Calculated properties

compound, symmetry, system, theory, D(E) averaged from about 0.2 eV below to about 0.2 eV above EF [states/eV per atom], E_strain [meV/atom], avg. in-plane stress (+ = tension) [GPa]
Pd2CuGa, P4/mmm, -1.6% biaxial strain in the (001) plane, HISS, 0.142, 4.451, -3.208